monoclinic HfZr<sub>3</sub>Zn<sub>2</sub>In<sub>5</sub> (#6) by r2SCAN -> E<sub>form</sub> -0.4 eV atom⁻¹
TiIr3 (P63/mmc), (10-10) surface, 9.5 Å film by r2SCAN+SOC -> surface energy γ 2.7 J/m2
tetragonal SnPb<sub>7</sub>S<sub>2</sub>Se<sub>2</sub>Te<sub>4</sub> (#107) by LDA (remark: doubtful: it includes the strain energy of another functional's geometry) -> E<sub>form</sub> -0.5 eV atom⁻¹
orthorhombic Ti<sub>3</sub>Ge (#63), (110) surface plane, 10.0 Å thick layer by PBEsol -> surface energy γ 2.3 J/m2
rhombohedral Al<sub>6</sub>C<sub>3</sub>N<sub>2</sub> (#166), Ti at the Al position (next to 1 N), site fraction 1/24 by r2SCAN+D3(BJ)-ATM -> substitution energy E<sub>sub</sub> 0.2 eV
tetragonal Ni<sub>4</sub>Au<sub>3</sub> (#139) by HSE06 -> calculated energy band gap 0.0 eV
tetragonal Pd<sub>2</sub>Au<sub>2</sub>Al (#139), In at the Al position, site fraction 1/5 by HSE06 -> DOS within ~0.4 eV of E<sub>F</sub> 0.251 states/eV per atom
trigonal ScIn<sub>2</sub>N<sub>3</sub> (#164) by r2SCAN+D3(BJ)-ATM -> CBM effective mass 0.18 m_e
tetragonal BaCa<sub>2</sub>Au<sub>2</sub> (#139), Cu at the Au position, site fraction 1/10 by HSE06 -> substitution energy E<sub>sub</sub> 1.5 eV
LiCaSn (P-6m2), (11-20) surface, 4.9 Å film by mBEEF -> work function Φ 3.1 eV
tetragonal ordered In<sub>0.8</sub>Ga<sub>0.2</sub>As (#82), (100) surface plane, 9.5 Å thick layer by HISS -> E<sub>vac</sub> − E<sub>VBM</sub> 5.1 eV
Ti<sub>3</sub>RuZn<sub>2</sub>, (101) slab, ≈9-Å-thick layer, film plane {310} in the underlying cubic frame by WC -> work function Φ 3.3 eV
monoclinic ordered In<sub>0.5</sub>Al<sub>0.5</sub>ScO<sub>3</sub> (#8) by MACE-MPA-0 (machine-learned potential) (remark: doubtful: the cell and its end members may not have kept one structure) -> alloy formation enthalpy from the Cm parent compounds InSc<sub>3</sub>O<sub>6</sub> and InAl<sub>3</sub>O<sub>6</sub> 29.71 meV/atom
scheelite LuNbO<sub>4</sub> (#88), (001) surface plane, 8.1 Å thick layer by PBEsol -> E<sub>vac</sub> − E<sub>VBM</sub> 7.4 eV
tetragonal Zr<sub>4</sub>NbPd<sub>3</sub> (#123) by PBEsol -> atomic volume 18 Å³/atom
monoclinic Y<sub>2</sub>Pt<sub>2</sub>In<sub>3</sub> (#12), (001) surface plane, 20.3 Å thick layer by HSE06 -> calculated energy band gap 0.0 eV
orthorhombic Ga<sub>3</sub>AlBAs<sub>5</sub> (#44) by PBEsol -> directional harmonic mean hole mass ⟨1/m<sub>h</sub>*⟩⁻¹ 0.131 m_e, Hill shear modulus 48.02 GPa, aggregate Young's modulus Y (VRH) 119.7 GPa, Poisson's ratio ν<sub>H</sub> in the Hill approximation 0.247, Vickers hardness (empirical model) 7.250 GPa
tetragonal PtPd<sub>2</sub>Al (#140) by EAM (force field) (remark: doubtful) -> atomic volume 15 Å³/atom
tetragonal UBiTe (#129), (101) surface plane, 7.8 Å thick layer by PBEsol -> total magnetic moment per atom 0.9 Bohr magnetons per atom
rhombohedral BaNi<sub>3</sub> (#166), (11-20) surface plane, 4.1 Å thick layer by PBEsol+DMFT -> maximum dynamically screened moment of a d shell in the paramagnetic state 0.783 μ_B, largest instantaneous d-shell magnetic moment 1.028 μ_B, quasiparticle mass renormalization 4.826
orthorhombic ordered GaP<sub>0.2</sub>As<sub>0.6</sub>Sb<sub>0.2</sub> (#44) by PBEsol (remark: doubtful: the gap is so narrow that the bands may be inverted) -> CBM effective mass 0.03 m_e
triclinic Ta<sub>2</sub>Ru<sub>5</sub>Al<sub>3</sub> (#2) by r2SCAN+SOC -> DOS within ~0.4 eV of E<sub>F</sub> 0.380 states/eV per atom
NaCl-type GaN, Ag at the Ga position, site fraction 1/16 by PBEsol (remark: doubtful: the moment doesn't fit the electron count, so bands are partly filled on this k-mesh) -> total magnetic moment per cell 1.404 μ_B, largest local magnetic moment (spin contribution) 0.347 μ_B
cubic Cr<sub>4</sub>Ru<sub>8</sub>Be<sub>3</sub>Sn (#221) by MACE-MPA-0 (machine-learned potential) -> atomic volume 13 Å³/atom